DFT results

We ran DFT (r2SCAN) on YInSn (Cmcm) and found that its C_abs/V of a small sphere in water (400–700 nm) is 16 μm²/μm³ and its C_abs/V of a small sphere in water (700–1350 nm) is 4.9 μm²/μm³.
We ran DFT (r2SCAN) on Zr8C4ON3 (R-3m) and found that its C_abs/V of a small sphere in water (400–700 nm) is 31 μm²/μm³ and its C_abs/V of a small sphere in water (700–1350 nm) is 6.0 μm²/μm³.
When Pd3Se (Immm) is calculated with DFT (r2SCAN), the C_abs/V of a small sphere in water (400–700 nm) is 15 μm²/μm³ and the C_abs/V of a small sphere in water (700–1350 nm) is 5.8 μm²/μm³.
When ErMo₂Al₄ (I4/mmm) is calculated with DFT (r2SCAN), the C_abs/V of a small sphere in water (400–700 nm) is 15 μm²/μm³ and the C_abs/V of a small sphere in water (700–1350 nm) is 5.7 μm²/μm³.
When CaYAuIn (P4mm) is calculated with DFT (r2SCAN), the C_abs/V of a small sphere in water (400–700 nm) is 21 μm²/μm³ and the C_abs/V of a small sphere in water (700–1350 nm) is 7.3 μm²/μm³.
We ran DFT (r2SCAN) on Pd₃Zn₂In₂ (C2/m) and found that its C_abs/V of a small sphere in water (400–700 nm) is 27 μm²/μm³ and its C_abs/V of a small sphere in water (700–1350 nm) is 3.6 μm²/μm³.
We ran r2SCAN+rVV10 on HgMnSe₂ (R3̄m) and found that its C_abs/V of a small sphere in water (400–700 nm) is 16 μm²/μm³ and its C_abs/V of a small sphere in water (700–1350 nm) is 5.6 μm²/μm³.
We ran DFT (r2SCAN) on Y₃ScAl₈ (R3m) and found that its C_abs/V of a small sphere in water (400–700 nm) is 13 μm²/μm³ and its C_abs/V of a small sphere in water (700–1350 nm) is 3.9 μm²/μm³.